DFT results

r²SCAN+rVV10 gives SrIn2P2 in P63/mmc an ω$_{max}$ of 320 cm⁻¹, a maximum ω$_{LO}$(Γ) of 320 cm⁻¹, an arithmetic mean of the phonon frequencies of 172 cm⁻¹, a Θ$_{D}$ from the first moment of the phonon DOS of 331 K, a largest phonon band gap of 31 cm⁻¹ and a vibrational zero-point energy of 32.0 meV/atom. r2SCAN predicts that Li2BeSiO4 in C2221 has a mean polar LO phonon energy of 100 meV. r²SCAN+rVV10 and r²SCAN predicts that β-InSe in P63/mmc has a Fröhlich coupling constant α for electrons of 0.278, a binding energy of the electron polaron of 7.2 meV, an electron polaron mass of 0.12 m_0, a hole Fröhlich coupling constant of 0.589, a hole-polaron binding energy E$_{b}$ of 15 meV and a mean polar LO phonon energy of 26 meV. r²SCAN+U predicts that Na$_{3}$Mn$_{2}$SbO$_{6}$ in C2/m has an ω$_{max}$ of 612 cm⁻¹, a maximum ω$_{LO}$(Γ) of 612 cm⁻¹, an arithmetic mean of the phonon frequencies of 310 cm⁻¹, a Θ$_{D}$ from the first moment of the phonon DOS of 594 K, a largest phonon band gap of 0 cm⁻¹ and a vibrational zero-point energy of 57.6 meV/atom. r²SCAN+U gives CoFeTa$_{4}$O$_{12}$ in Cmmm (temperature: 300 K) a 3rd-order/2nd-order force ratio in percent for thermal displacements with classical statistics of 14, a 100 × τ$_{4ph}$⁻¹/τ$_{total}$⁻¹ for heat-carrying modes of 12 and a 100 × κ$_{C}$/(κ$_{P}$ + κ$_{C}$) of 10. r²SCAN+SOC predicts that positive charge carriers (holes) in AgAuS in P2$_{1}$/m (remark: The undoped crystal's own electrons and holes change the coefficient by 10 μV/K or more up to 10¹⁸ per cm³ at 600 K and up to 10¹⁹ at 900 K, and the second set's often at heavier doping and lower temperature too. Those values, of which some even have their sign reversed, hang on the gap, and on giving electrons and holes the same relaxation time. r2SCAN usually makes a gap too narrow. HSE06 gives these bands a gap of 0.75 eV) has a Seebeck coefficient at 900 K and a carrier concentration of 1e+18 cm⁻³ of -57 μV K⁻¹, a Seebeck coefficient at 900 K and a carrier concentration of 1e+19 cm⁻³ of 248 μV K⁻¹, a Seebeck coefficient at 900 K and a carrier concentration of 1e+20 cm⁻³ of 226 μV K⁻¹ and a Seebeck coefficient at 900 K and a carrier concentration of 1e+21 cm⁻³ of 97 μV K⁻¹. r2SCAN predicts that AlPO$_{4}$·2H$_{2}$O in P2$_{1}$/c has a specific heat c$_{v}$ at 298 K of 0.976 J/g·K. HSE06 predicts that ScVCo$_{2}$Sb$_{2}$ in Pmn2$_{1}$ has an electronic dielectric constant of 17.9, a refr. index of 4.23, a birefringence Δn of 0.018, a below-bandgap Fresnel reflectance of 0.382 and a high-frequency polarizability α$_{∞}$ of 20.8 Å³ per formula unit. r²SCAN+rVV10 predicts that Ba$_{2}$GaSnAs in P2$_{1}$/m (temperature: 300 K) has a median phonon mean free path for heat conduction of 25 nm, a median velocity of the phonons responsible for heat conduction of 1.6 km/s and a median lifetime of heat-carrying phonons of 14 ps. r2SCAN gives Cu3Au-type Mn$_{3}$Ge a d$_{NN}$(Mn–Ge) of 2.69 angstrom and a d$_{NN}$(Mn–Mn) of 2.69 angstrom. HSE06+SOC gives free carriers (electrons) in tausonite (SrTiO$_{3}$) a largest ratio of power factor to scattering time at room temperature with a thermopower of at least 100 μV/K in magnitude of 22 ×10¹⁰ W/(m K² s). r²SCAN+U and HSE06 gives AlMoF$_{6}$ in Fm$\bar{3}$m (remark: has imaginary modes) an electronic dielectric constant of 2.04, a refr. index of 1.43, a birefringence Δn of 0.000, a below-bandgap Fresnel reflectance of 0.031, a high-frequency polarizability α$_{∞}$ of 7.06 Å³ per formula unit and a largest ω$_{LO}$ among the polar modes of 747 cm⁻¹. r²SCAN and HSE06 gives Gd$_{3}$WO$_{6}$(BO$_{3}$) in P6$_{3}$ a stiffness coefficient c$_{11}$ of 223 GPa, a stiffness coefficient c$_{12}$ of 93.8 GPa, a stiffness coefficient c$_{13}$ of 87.4 GPa, a stiffness coefficient c$_{33}$ of 231 GPa and a stiffness coefficient c$_{44}$ of 57.1 GPa. HSE06+SOC predicts that Zr$_{2}$TiNi$_{3}$PdAs$_{4}$ in Pm has an intrinsic σ/τ at room temperature of 20 ×10¹⁸ per Ω m s, an intrinsic σ/τ at 600 K of 22 ×10¹⁸ per Ω m s and an intrinsic σ/τ at 900 K of 25 ×10¹⁸ per Ω m s. r²SCAN+U predicts that Rb2NaTiF6 in Immm has an E$_{form}$ of -3.38 eV/atom. r²SCAN+SOC gives Hf2Pt2InSb in I-42d (remark: The undoped crystal's own electrons and holes change the coefficient by 10 μV/K or more up to 10¹⁸ per cm³ at 900 K, and the second set's often at heavier doping and lower temperature too. Those values hang on the gap, and on giving electrons and holes the same relaxation time. HSE06 gives these bands a gap of 1.10 eV) an intrinsic Seebeck coefficient at 600 K with DOS scattering of 199 μV K⁻¹ and an intrinsic Seebeck coefficient at 900 K with DOS scattering of 94 μV K⁻¹.